| Formula | System | Theory | Remark | Density of states within about 0.4 eV of the Fermi energy [states/eV per atom] |
|---|---|---|---|---|
| TaMoS2Se2 | substitutional nitrogen on the sulfur site (N_S) (next to 2 Mo and 1 Ta) in a sheet, substituted fraction x = 1/12 | PBEsol | doubtful: the cell isn't fully relaxed | 0.540 |